Calculated properties

DFT-r2SCAN gives an H atom (neighbours Zn at 1.73 Å (which has 3 O), In at 1.80 Å (4 O); nearest O at 2.49 and 2.54 Å) at interstitial H (charge -1; as H on metal; nearest metals Zn at 1.7 Å, In at 1.8 Å, In at 2.8 Å, Ga at 3.3 Å and Zn at 3.5 Å) in amorphous InGaZnO4 (cooled at 3 K/ps) (remark: such values missed their lab check, which had only other elements; a learned potential made the glass; usually not the lowest form at this charge) a quadrupolar coupling C_Q(²H) of 0.059 MHz and an electric field gradient asymmetry parameter of 0.52.